DFT results

Calculations on the initial uptake of dicarbonyl(cyclopentadienyl)(ethyl)ruthenium with no inhibitor on clean ruthenium (0001) versus OH-terminated amorphous Al2O3 (7.2 OH/nm²) (precursor at 10 Pa) with transition-state theory on optB88-vdW//r2SCAN+rVV10 (no better than guessing on published processes) (remark: r2SCAN+rVV10 missed its lab check on sticking probabilities; first steps on ideal surfaces, not a film's selectivity; one patch of a glass that a learned potential made; the slab has a lower form; this approach missed its lab check on selectivity; uptake on Al2O3 may be too high; uptake on Ru(0001) may be too high) yield a base-10 logarithm of the uptake rate on Ru(0001) relative to Al2O3 at 150 °C of 6.9, a base-10 logarithm of the uptake rate on Ru(0001) relative to Al2O3 at 250 °C of 6.7 and a base-10 logarithm of the uptake rate on Ru(0001) relative to Al2O3 at 350 °C of 6.5.